Simulation summary

The point defect P_{Cu} in chalcopyrite CuBSe₂ (1 in 8) was studied in DD-r2SCANH, where its computed energy of the lowest unoccupied state relative to the highest occupied state equals 1.573 eV.
Within PET-OMAD-S (machine-learned potential), trigonal CaAu₂AgZn₂ (space group No. 164) is found to have a V/N of 18.5 Å³ per atom.
orthorhombic RbNa₂P (space group No. 59) was studied in HSE12s, where its V/N equals 29.9 Å³ per atom.
The point defect Znᵢ⁰ in monoclinic CdZnIn₄O₈ (space group No. 12) (28-atom cell, from the pure elements) was studied in GGA-PBEsol, where its E_f equals 1.53 eV.
Co8Ga7Ni (space group Fd-3m) (far pair) was studied in GGA-PBEsol (remark: doubtful: the cells may be in different spin or electronic states, so their differences needn't come from the stated change), where its energy of the pair relative to the two isolated defects equals -0.056 eV.
monoclinic In₃TiSn₂O₆ (space group No. 12) was studied in MACE-MPA-0 (machine-learned potential), where its V/N equals 16.1 Å³ per atom.
Within GGA-PBEsol, the point defect Cd_{Ga} (4-fold site) in orthorhombic La₂Pd₄Ga₃Si (space group No. 21) (1 in 9) is found to have a substitution energy E_sub of 0.94 eV.
orthorhombic YGa₄Al (space group No. 51) was studied in HSE06 hybrid DFT, where its average DOS within approximately ±0.4 eV of the Fermi level equals 0.302 states/eV per atom.
Within GGA-PBEsol, hexagonal Sr₃IrN₃ (space group No. 176) is found to have a ΔEf of -0.60 eV atom⁻¹.
triclinic CuCo₂As₂O₈ (space group No. 2) was studied in GGA-PBEsol, where its bulk modulus K equals 76 GPa.
the tetragonal SrYSb(100) surface (space group No. 139) (9.5 Å film) was studied in optPBE-vdW, where its work function equals 3.27 eV.
BaMgCu2 (space group R-3m) was studied in HSE12s, where its average DOS within approximately ±0.2 eV of the Fermi level equals 0.523 states/eV per atom and its avg. Fermi velocity vF equals 5.879 10⁵ m/s.